| Crystal | Symmetry | Case | Functional | Remark | Result |
|---|---|---|---|---|---|
| AlB2-type ZrB2 | P6/mmm | - | WC | - | near-Fermi-level density of states (DOS, window half-width ≈ 0.4 eV) 0.096 states/eV per atom |
| Zr2Al | I4/mcm | - | PBEsol | - | near-Fermi-level density of states (DOS, window half-width ≈ 0.4 eV) 1.103 states/eV per atom |
| WMoN2 | P63/mmc | - | r²SCAN | - | near-Fermi-level density of states (DOS, window half-width ≈ 0.4 eV) 0.347 states/eV per atom |
| ordered Al₀.₇₅In₀.₂₅ | I4/mmm | - | PBE | - | near-Fermi-level density of states (DOS, window half-width ≈ 0.4 eV) 0.438 states/eV per atom; alloy formation energy referenced to the I4/mmm phases of indium and aluminum 162.5 meV per atom |
| Zr₃WCoRuSi₃ | Pm | - | PBE | - | near-Fermi-level density of states (DOS, window half-width ≈ 0.4 eV) 0.502 states/eV per atom; alloy formation enthalpy from the Amm2 parent compounds Zr₃WRu₂Si₃ and Zr₃WCo₂Si₃ -0.518 meV per atom |
| Si₈C₇Ge | Pm | - | PBEsol | - | near-Fermi-level density of states (DOS, window half-width ≈ 0.4 eV) 0.073 states/eV per atom |
| HfMoCN | P3m1 | Sn_Mo defect, dopant: Sn, 25% | LDA | - | near-Fermi-level density of states (DOS, window half-width ≈ 0.4 eV) 0.405 states/eV per atom |
| ordered NbS₀.₅Se₁.₅ | P-6m2 | - | r²SCAN | doubtful | near-Fermi-level density of states (DOS, window half-width ≈ 0.4 eV) 0.692 states/eV per atom |
| TaNbC2 | R-3m | neutral H interstitial, 28-atom cell | r2SCAN+SOC | - | near-Fermi-level density of states (DOS, window half-width ≈ 0.4 eV) 0.297 states/eV per atom |
| HfTiV₂O₈ | Immm | N_O defect (next to 1 Ti and 2 V), dopant: N, 12.5% | r²SCAN | - | near-Fermi-level density of states (DOS, window half-width ≈ 0.4 eV) 0.101 states/eV per atom; spin polarization ratio near the Fermi energy 76.01 %; cell spin magnetic moment 1 Bohr magnetons; maximum site-projected spin moment 0.929 Bohr magnetons |
| rock-salt YSb | Fm-3m | neutral Sb interstitial, 32-atom cell | PBE | - | near-Fermi-level density of states (DOS, window half-width ≈ 0.4 eV) 0.317 states/eV per atom |
| ordered Hf₀.₇₅Ti₀.₂₅N | R-3m | C_N defect (next to 6 Hf), dopant: C, 25% | rSCAN | - | near-Fermi-level density of states (DOS, window half-width ≈ 0.4 eV) 0.294 states/eV per atom |
| PtAgCuIn | Pmmm | Zn_Pt defect, dopant: Zn, 12.5% | r²SCAN | - | near-Fermi-level density of states (DOS, window half-width ≈ 0.4 eV) 0.327 states/eV per atom |
| Hf2TiCN2 | P3m1 | neutral Hf vacancy (next to 6 N), 24-atom cell | PBEsol | - | near-Fermi-level density of states (DOS, window half-width ≈ 0.4 eV) 0.195 states/eV per atom |
| RuB₂ | Pmmn | Ag_Ru defect, substitution level 1/16 | LDA | - | near-Fermi-level density of states (DOS, window half-width ≈ 0.4 eV) 0.280 states/eV per atom |
| Zr₄C₃N | R-3m | - | RPBE | - | near-Fermi-level density of states (DOS, window half-width ≈ 0.4 eV) 0.172 states/eV per atom |